DFT results

| Crystal | Method | Remark | Result |
|---|---|---|---|
| Fm-3m BaF2(111) on Fm-3m PbF2(111) | r2SCAN+rVV10 | - | work of separation 0.781 J/m^2; shortest distance across the interface 2.57 angstrom; interface dipole Δ -0.341 eV |
| Cu₃VS₄ (110) [P4̄3m]/Mg₂Ge (110) [Fm3̄m] junction | r2SCAN+rVV10 | - | work of separation 1.06 J/m^2; shortest distance across the interface 2.33 angstrom; interface dipole Δ -0.324 eV |
| LiCl (100) [Fm3̄m]/In₂O₃ (100) [Ia3̄] heterointerface | r2SCAN+rVV10 with HSE06 band edges | - | valence band offset E_v(LiCl) − E_v(In₂O₃) 0.0366 eV; conduction band offset E_c(LiCl) − E_c(In₂O₃) 5.33 eV |
| Pt₂Si (112) [I4/mmm]/CaZrO₃ (100) [Pnma] junction | r2SCAN+rVV10 | this method failed a lab check: work of separation | work of separation 1.47 J/m^2 |